Simulation summary

harmonic transition-state theory on optB88-vdW//rev-vdW-DF2 run on the reaction RhCp(CO)2* → Rh(CO)2* + (Cp)* on Rh(211) precovered with 7.9 O per nm², 1.78 nm² cell (remark: the same calculation in rev-vdW-DF2 missed its lab check on clean surfaces' barriers; the layer rearranges into a higher form than its reference, and a lower one may exist; an adsorbate's ring lies on the surface, and has nearly left its metal; may be too fast, as any rise to the separated fragments isn't counted) finished: log10 of the forward rate constant in s⁻¹ (200 °C) = 8.1, log10 of the forward rate constant in s⁻¹ (300 °C) = 9.0, log10 of the forward rate constant in s⁻¹ (400 °C) = 9.7
harmonic transition-state theory on optB88-vdW//rev-vdW-DF2 run on H2O* → OH* + H* on Si-terminated IrSi(011) (b < a < c) with 15.3 Si nm⁻² preadsorbed, 1.57 nm² cell (remark: the same calculation in rev-vdW-DF2 missed its lab check on clean surfaces' barriers; the surface itself rearranges; the layer is metastable) finished: log10 of the forward rate constant in s⁻¹ (200 °C) = 11.1, log10 of the forward rate constant in s⁻¹ (300 °C) = 11.3, log10 of the forward rate constant in s⁻¹ (400 °C) = 11.5, log10 of the backward rate constant in s⁻¹ (300 °C, per site at unit coverages) = -6.1
harmonic transition-state theory on optB88-vdW//rev-vdW-DF2 run on scission of chemisorbed Ti(C6H6) into adsorbed Ti and adsorbed C6H6 on N/Ti-terminated TiN(100) (remark: the same calculation in rev-vdW-DF2 missed its lab check on barriers) finished: log10 of the forward rate constant in s⁻¹ (200 °C) = -4.9, log10 of the forward rate constant in s⁻¹ (300 °C) = -1.7, log10 of the forward rate constant in s⁻¹ (400 °C) = 0.6, log10 of the backward rate constant in s⁻¹ (300 °C, per site at unit coverages) = 12.0
harmonic transition-state theory on optB88-vdW//rev-vdW-DF2 run on surface reaction Cp_ad → cyclo[CCHCHCHCH]_ad + H_ad on RuAl(110) terminated by Al and Ru (remark: the same calculation in rev-vdW-DF2 missed its lab check on barriers) finished: log10 of the forward rate constant in s⁻¹ (200 °C) = 7.5, log10 of the forward rate constant in s⁻¹ (300 °C) = 8.5, log10 of the forward rate constant in s⁻¹ (400 °C) = 9.2, log10 of the backward rate constant in s⁻¹ (300 °C, per site at unit coverages) = 8.4
harmonic transition-state theory on rev-vdW-DF2 run on reaction MoO2(acac)2* → MoO2(CH3C(O)CC(CH3)O)(acac)* + H* on Mo(110) precovered with 14.3 Zn per nm², 1.75 nm² cell, acac: acetylacetonate (remark: this method missed its lab check on clean surfaces' barriers; may be too fast, as any rise to the separated fragments isn't counted) finished: log10 of the forward rate constant in s⁻¹ (200 °C) = -7.5, log10 of the forward rate constant in s⁻¹ (300 °C) = -3.9, log10 of the forward rate constant in s⁻¹ (400 °C) = -1.5, log10 of the reaction probability per collision from the gas (300 °C) = -8.6
harmonic transition-state theory on rev-vdW-DF2 run on MoO2Br2* → MoO2Br* + Br* on the Si-terminated Mo3Si(110) surface with 3.7 N(CH3)2/nm² preadsorbed, 1.35 nm² cell (remark: this method missed its lab check on clean surfaces' barriers; the layer rearranges into a higher form than its reference, and a lower one may exist; the barrier may be too high, as the path starts above the reactants' lowest state; the search may have missed a lower arrangement of the layer; may be too fast, as any rise to the separated fragments isn't counted) finished: log10 of the forward rate constant in s⁻¹ (200 °C) = 3.6, log10 of the forward rate constant in s⁻¹ (300 °C) = 5.2, log10 of the forward rate constant in s⁻¹ (400 °C) = 6.3
harmonic transition-state theory on RPBE//rev-vdW-DF2 run on Al(CH3)ClF* → AlClF* + CH3* step on Al-terminated D0₂₃ ZrAl3(110) finished: log10 of the forward rate constant in s⁻¹ (200 °C) = 8.4, log10 of the forward rate constant in s⁻¹ (300 °C) = 9.1, log10 of the forward rate constant in s⁻¹ (400 °C) = 9.6, log10 of the backward rate constant in s⁻¹ (300 °C, per site at unit coverages) = 11.1, log10 of the reaction probability per collision from the gas (300 °C) = 0.0
harmonic transition-state theory on r2SCAN+rVV10//rev-vdW-DF2 run on surface step Al(C2H5)3(ads) → Al(C2H5)2(ads) + C2H5(ads) on Al/Ir-terminated IrAl(110) with a preadsorbed Cl coverage of 6.8 nm⁻², 1.02 nm² cell (remark: the same calculation in rev-vdW-DF2 missed its lab check on clean surfaces' barriers; an adsorbed state may be short-lived; it may split as it lands; the saddle is mainly another motion than the bond's breaking; may be too fast, as any rise to the separated fragments isn't counted) finished: log10 of the forward rate constant in s⁻¹ (200 °C) = 8.2, log10 of the forward rate constant in s⁻¹ (300 °C) = 8.9, log10 of the forward rate constant in s⁻¹ (400 °C) = 9.4
harmonic transition-state theory on optB88-vdW//rev-vdW-DF2 run on HCOOH* → CHOH* + O* on Ru(10-15) with 1.2 chd per nm², 1.69 nm² cell, chd: 1,3-cyclohexadiene (remark: the same calculation in rev-vdW-DF2 missed its lab check on clean surfaces' barriers) finished: log10 of the forward rate constant in s⁻¹ (200 °C) = 5.9, log10 of the forward rate constant in s⁻¹ (300 °C) = 7.1, log10 of the forward rate constant in s⁻¹ (400 °C) = 7.9, log10 of the backward rate constant in s⁻¹ (300 °C, per site at unit coverages) = -1.0
harmonic transition-state theory on r2SCAN+rVV10//rev-vdW-DF2 run on the reaction HfH(Cp)* → Hf(Cp)* + H* on Hf/N-terminated HfN(100) (remark: the same calculation in rev-vdW-DF2 missed its lab check on barriers) finished: log10 of the forward rate constant in s⁻¹ (200 °C) = 1.0, log10 of the forward rate constant in s⁻¹ (300 °C) = 3.2, log10 of the forward rate constant in s⁻¹ (400 °C) = 4.8, log10 of the backward rate constant in s⁻¹ (300 °C, per site at unit coverages) = 9.0
harmonic transition-state theory on optB88-vdW//rev-vdW-DF2 run on Mo5Si3(110), Si-terminated: cyclo[CCHCHCHCH]* → CHCHCHCHC* (remark: the same calculation in rev-vdW-DF2 missed its lab check on barriers) finished: log10 of the forward rate constant in s⁻¹ (200 °C) = 2.1, log10 of the forward rate constant in s⁻¹ (300 °C) = 4.0, log10 of the forward rate constant in s⁻¹ (400 °C) = 5.3, log10 of the backward rate constant in s⁻¹ (300 °C) = 4.3
harmonic transition-state theory on rev-vdW-DF2 run on decomposition of MoF5* to MoF4* + F* over silicon-terminated tetragonal MoSi2(112) with preadsorbed chlorine (6.5 atoms/nm²), 1.24 nm² cell (remark: this method missed its lab check on clean surfaces' barriers; the surface itself rearranges; the layer rearranges into a higher form than its reference, and a lower one may exist; may include a further rebuilding of the surface; may be too fast, as any rise to the separated fragments isn't counted) finished: log10 of the forward rate constant in s⁻¹ (200 °C) = 6.1, log10 of the forward rate constant in s⁻¹ (300 °C) = 7.0, log10 of the forward rate constant in s⁻¹ (400 °C) = 7.6, log10 of the reaction probability per collision from the gas (300 °C, if the layer doesn't block it) = -0.6
harmonic transition-state theory on RPBE//rev-vdW-DF2 run on the reaction Ta(CH3)3Cl2* → Ta(CH3)2Cl2* + CH3* on Al-terminated Al3Ta(110) precovered with 7.2 CH3 per nm², 1.4 nm² cell (remark: the layer has a lower arrangement that the search missed; the barrier may be too high, as the path starts above the reactants' lowest state; the layer rearranges into a higher form than its reference, and a lower one may exist; a lower path may have been missed; only an estimate, as no saddle converged; may be too fast, as any rise to the separated fragments isn't counted; DFT didn't follow the whole path; the reactant is unbound in this method, so this means little) finished: log10 of the forward rate constant in s⁻¹ (200 °C) = -5.7, log10 of the forward rate constant in s⁻¹ (300 °C) = -2.5, log10 of the forward rate constant in s⁻¹ (400 °C) = -0.2
harmonic transition-state theory on optB88-vdW//rev-vdW-DF2 run on AlH2Cl* → AlHCl* + H*, Al/Cu-terminated θ-CuAl2(101) (remark: the same calculation in rev-vdW-DF2 missed its lab check on barriers) finished: log10 of the forward rate constant in s⁻¹ (200 °C) = 11.1, log10 of the forward rate constant in s⁻¹ (300 °C) = 11.4, log10 of the forward rate constant in s⁻¹ (400 °C) = 11.7, log10 of the backward rate constant in s⁻¹ (300 °C, per site at unit coverages) = 10.0, log10 of the reaction probability per collision from the gas (300 °C) = 0.0
harmonic transition-state theory on optB88-vdW//rev-vdW-DF2 run on the reaction CH3CO* → CH3* + CO* on Ir(100) (remark: the same calculation in rev-vdW-DF2 missed its lab check on barriers) finished: log10 of the forward rate constant in s⁻¹ (200 °C) = -0.3, log10 of the forward rate constant in s⁻¹ (300 °C) = 2.1, log10 of the forward rate constant in s⁻¹ (400 °C) = 3.8, log10 of the backward rate constant in s⁻¹ (300 °C, per site at unit coverages) = -3.8
harmonic transition-state theory on r2SCAN+rVV10//rev-vdW-DF2 run on *AlH2F → *AlH2 + *F on NiAl(100) (Al-terminated) (remark: the same calculation in rev-vdW-DF2 missed its lab check on barriers) finished: log10 of the forward rate constant in s⁻¹ (200 °C) = 7.6, log10 of the forward rate constant in s⁻¹ (300 °C) = 8.4, log10 of the forward rate constant in s⁻¹ (400 °C) = 9.0, log10 of the backward rate constant in s⁻¹ (300 °C, per site at unit coverages) = 6.9, log10 of the reaction probability per collision from the gas (300 °C) = 0.0
harmonic transition-state theory on r2SCAN+rVV10//rev-vdW-DF2 run on the reaction CHCHCH* → C2H2* + CH* on Si/Ti-terminated C54-TiSi2(131) (axes a < b < c) (remark: the same calculation in rev-vdW-DF2 missed its lab check on barriers; a much lower path may exist) finished: log10 of the forward rate constant in s⁻¹ (200 °C) = 0.0, log10 of the forward rate constant in s⁻¹ (300 °C) = 2.3, log10 of the forward rate constant in s⁻¹ (400 °C) = 4.0, log10 of the backward rate constant in s⁻¹ (300 °C, per site at unit coverages) = 0.4
harmonic transition-state theory on rev-vdW-DF2 run on SiH3CH3* → SiH2CH3* + H* step on Si-terminated t-WSi2(112) at a CH3 precoverage of 4.8 nm⁻², 1.24 nm² cell (remark: this method missed its lab check on clean surfaces' barriers; the surface itself rearranges; the layer rearranges into a higher form than its reference, and a lower one may exist; the barrier may be too low, as DFT didn't follow the whole path; DFT didn't follow the whole path) finished: log10 of the forward rate constant in s⁻¹ (200 °C) = 2.9, log10 of the forward rate constant in s⁻¹ (300 °C) = 4.3, log10 of the forward rate constant in s⁻¹ (400 °C) = 5.4, log10 of the backward rate constant in s⁻¹ (300 °C, per site at unit coverages) = 3.3, log10 of the reaction probability per collision from the gas (300 °C, if the layer doesn't block it) = -9.1
harmonic transition-state theory on r2SCAN+rVV10//rev-vdW-DF2 run on Si(CH3)2(ads) → SiCH3(ads) + CH3(ads) on Pt(111) (remark: the same calculation in rev-vdW-DF2 missed its lab check on barriers) finished: log10 of the forward rate constant in s⁻¹ (200 °C) = 9.0, log10 of the forward rate constant in s⁻¹ (300 °C) = 9.5, log10 of the forward rate constant in s⁻¹ (400 °C) = 9.9, log10 of the backward rate constant in s⁻¹ (300 °C, per site at unit coverages) = 4.2
harmonic transition-state theory on RPBE//rev-vdW-DF2 run on the reaction NiCp2* → Ni(Cp)* + (Cp)* on Ni/Si-terminated NiSi(111) precovered with 1.3 (Cp) per nm², 1.54 nm² cell (remark: the saddle is mainly another motion than the bond's breaking; may be too fast, as any rise to the separated fragments isn't counted) finished: log10 of the forward rate constant in s⁻¹ (200 °C) = 1.7, log10 of the forward rate constant in s⁻¹ (300 °C) = 3.9, log10 of the forward rate constant in s⁻¹ (400 °C) = 5.4
harmonic transition-state theory on r2SCAN+rVV10//rev-vdW-DF2 run on decomposition of *SiBr2N(CH3)2 to *N(CH3)2 and *SiBr2 over ScSi(010) terminated by both Sc and Si (lattice constants c < a < b) (remark: the same calculation in rev-vdW-DF2 missed its lab check on barriers; only an estimate, as no saddle converged; further bonds break past the saddle) finished: log10 of the forward rate constant in s⁻¹ (200 °C) = 5.6, log10 of the forward rate constant in s⁻¹ (300 °C) = 6.9, log10 of the forward rate constant in s⁻¹ (400 °C) = 7.9, log10 of the backward rate constant in s⁻¹ (300 °C, per site at unit coverages) = 0.5
harmonic transition-state theory on optB88-vdW//rev-vdW-DF2 run on the reaction Si3H8* → SiH3SiHSiH3* + H* on Si-terminated NiSi2(111) precovered with 5.2 CH2CHCH2 per nm², 1.15 nm² cell (remark: the same calculation in rev-vdW-DF2 missed its lab check on clean surfaces' barriers; the surface itself rearranges; the layer has a lower arrangement that the search missed; the layer rearranges into a lower form than its reference; the search may have missed a lower arrangement of the layer; the barrier may be too low, as DFT didn't follow the whole path) finished: log10 of the forward rate constant in s⁻¹ (200 °C) = -4.6, log10 of the forward rate constant in s⁻¹ (300 °C) = -1.9, log10 of the forward rate constant in s⁻¹ (400 °C) = 0.1, log10 of the backward rate constant in s⁻¹ (300 °C, per site at unit coverages) = 4.6
harmonic transition-state theory on r2SCAN+rVV10//rev-vdW-DF2 run on reaction Al(iPr-amd)I* → Al(iPr-amd)* + I* on Al/Cu-terminated η2-CuAl(001) (axes b < c < a), iPr-amd: N,N'-diisopropylacetamidinate (remark: the same calculation in rev-vdW-DF2 missed its lab check on barriers) finished: log10 of the forward rate constant in s⁻¹ (200 °C) = 6.2, log10 of the forward rate constant in s⁻¹ (300 °C) = 7.3, log10 of the forward rate constant in s⁻¹ (400 °C) = 8.1, log10 of the backward rate constant in s⁻¹ (300 °C, per site at unit coverages) = 11.1
harmonic transition-state theory on optB88-vdW//rev-vdW-DF2 run on the reaction SiH2Cl2* → SiH2Cl* + Cl* on Co/Si-terminated CoSi(100) precovered with 4.3 PF3 per nm², 1.17 nm² cell (remark: the same calculation in rev-vdW-DF2 missed its lab check on clean surfaces' barriers; the barrier may be too low, as DFT didn't follow the whole path) finished: log10 of the forward rate constant in s⁻¹ (200 °C) = 4.0, log10 of the forward rate constant in s⁻¹ (300 °C) = 5.5, log10 of the forward rate constant in s⁻¹ (400 °C) = 6.6, log10 of the backward rate constant in s⁻¹ (300 °C, per site at unit coverages) = 1.9, log10 of the reaction probability per collision from the gas (300 °C, if the layer doesn't block it) = -4.2